Computed values

[r²SCAN] ZnGa2SeS3 (P1): rms displacement u_rms of Se along [100] at T = 298 K = 0.093 angstrom, r.m.s. amplitude of vibration of selenium parallel to the b axis at 298 K = 0.095 angstrom, rms thermal displacement of Se atoms parallel to c at 298 K = 0.099 angstrom, rms displacement u_rms of S along [100] at T = 298 K = 0.096 angstrom, r.m.s. amplitude of vibration of sulfur parallel to the b axis at 298 K = 0.096 angstrom, rms thermal displacement of S atoms parallel to c at 298 K = 0.092 angstrom
[r2SCAN+rVV10] Gd(NO3)(OH)2 (P21): rms displacement u_rms of H along [100] at T = 298 K = 0.167 angstrom, r.m.s. amplitude of vibration of hydrogen parallel to the b axis at 298 K = 0.184 angstrom, rms thermal displacement of H atoms parallel to c at 298 K = 0.126 angstrom, rms displacement u_rms of O along [100] at T = 298 K = 0.119 angstrom, r.m.s. amplitude of vibration of oxygen parallel to the b axis at 298 K = 0.114 angstrom, rms thermal displacement of O atoms parallel to c at 298 K = 0.101 angstrom
[r2SCAN+U] CaVF6 (P-1): rms displacement u_rms of Ca along [100] at T = 298 K = 0.138 angstrom, r.m.s. amplitude of vibration of calcium parallel to the b axis at 298 K = 0.141 angstrom, rms thermal displacement of Ca atoms parallel to c at 298 K = 0.126 angstrom, rms displacement u_rms of V along [100] at T = 298 K = 0.124 angstrom, r.m.s. amplitude of vibration of vanadium parallel to the b axis at 298 K = 0.125 angstrom, rms thermal displacement of V atoms parallel to c at 298 K = 0.113 angstrom
[r2SCAN+rVV10] Cu2CdGeTe3S (Cm): rms displacement u_rms of Cu along [100] at T = 298 K = 0.132 angstrom, r.m.s. amplitude of vibration of copper parallel to the b axis at 298 K = 0.132 angstrom, rms thermal displacement of Cu atoms parallel to c at 298 K = 0.135 angstrom, rms displacement u_rms of Cd along [100] at T = 298 K = 0.131 angstrom, r.m.s. amplitude of vibration of cadmium parallel to the b axis at 298 K = 0.130 angstrom, rms thermal displacement of Cd atoms parallel to c at 298 K = 0.136 angstrom